r2SCAN linear response gives orthorhombic FeOBr (space group Pmmn, no. 59) (transition: Néel) a Curie-Weiss temperature by linear response of -807 K.
r2SCAN meta-GGA predicts that monoclinic CmHf2Ta2C5 (space group C2/m, no. 12) has a formation energy of -0.74 eV per atom.
r2SCAN+U gives monoclinic lithium cobalt oxide Li5Co3O8 (space group C2/m, no. 12) a density of 4.46 g/cm³ and an energy above competing phases of 13 meV/atom.
r2SCAN+U predicts that rhombohedral manganese niobium molybdenum oxide Mn2NbMoO6 (space group R3, no. 146) has a computed least direct gap of 2.59 eV.
r2SCAN meta-GGA predicts that C15 LaMg2 has a computed band gap of 0.00 eV. Experimentally, LaMg2 (Fd-3m) has a band gap of 0 eV (C15, a metal, no gap).
GGA-PBE gives monoclinic tantalum iridium boride TaIr2B2 (space group Cc, no. 9) a density of 16.71 g/cm³, an energy above competing phases of 20 meV/atom, a cohesive energy of 7.56 eV/atom and a states at Fermi level of 0.37 per eV per atom.
GGA-PBE gives triclinic sodium iron oxide Na4FeO4 (space group P-1, no. 2) a formation energy of -1.45 eV per atom.
r2SCAN meta-GGA predicts that orthorhombic strontium manganese hydride SrMn2H6 (space group Imma, no. 74) has a largest atomic moment of 3.00 μB, a magnetisation of 0.00 T, a size of the spin polarisation at Fermi level of 0.0 % and a lead of parallel spins over the best other order of -35 meV per magnetic atom.
vdW-DF3-opt2 gives ullmannite-type BiIrS a magnetic moment of 0.00 μB per atom.
r2SCAN+rVV10 predicts that Cu4NbS4Cl (space group P21) has a magnetic moment of 0.00 μB per atom.
r2SCAN meta-GGA predicts that rhombohedral V2CN (space group R-3m, no. 166) (spin-restricted) has a density of 6.04 g/cm³, a cohesive energy of 6.30 eV/atom and a states at Fermi level of 0.50 per eV per atom.
r2SCAN meta-GGA predicts that rhombohedral lithium palladium fluoride Li2Pd5F12 (space group R-3, no. 148) has a computed least direct gap of 1.97 eV.
r2SCAN meta-GGA gives monoclinic TlLaOSe (space group P21/m, no. 11) a formation energy of -2.26 eV per atom.
r2SCAN meta-GGA gives orthorhombic vanadium iron cobalt arsenide VFeCo2As2 (space group Pmn21, no. 31) a computed band gap of 0.00 eV.
r2SCAN meta-GGA gives LiMnCl3 (space group R3c) a volume of 20.2 Å³ per atom.
HSE06 hybrid DFT predicts that hexagonal intermetallic BaCaSn (space group P63/mmc, no. 194) has a computed band gap of 0.00 eV.
r2SCAN+rVV10 gives orthorhombic NaB3O5 (space group Pccn, no. 56) (spin-restricted) a formation energy of -2.56 eV per atom. Measurements on NaB3O5 (monoclinic, P21/c) find a formation enthalpy of -2299.1 kJ/mol (298 K).
r2SCAN meta-GGA gives monoclinic LiCrGe2O6 (space group C2/c, no. 15) a density of 4.73 g/cm³ and a cohesive energy of 5.04 eV/atom.
r2SCAN+U predicts that orthorhombic sodium manganese chloride NaMnCl4 (space group Fdd2, no. 43) has a formation energy of -1.50 eV per atom.
r2SCAN meta-GGA predicts that tetragonal intermetallic ScZrIn2 (space group P4/mmm, no. 123) has a computed band gap of 0.00 eV.
r2SCAN+U predicts that triclinic Fe3Te3O14 (space group P1, no. 1) has a volume of 10.9 Å³ per atom.
r2SCAN+U gives NiMn2OsO6 (space group P1) a magnetic moment of 0.40 μB per atom.
HSE06 hybrid DFT predicts that tetragonal barium hafnium rhenium oxide Ba2HfReO6 (space group P4/mmm, no. 123) has a computed band gap of 2.69 eV.
r2SCAN meta-GGA predicts that rhombohedral RbClO3 (space group R3m, no. 160) has a formation energy of -0.81 eV per atom. In experiments on RbClO3 (R3m), the formation enthalpy is -392.4 kJ/mol, or -0.8134 eV/atom (298 K).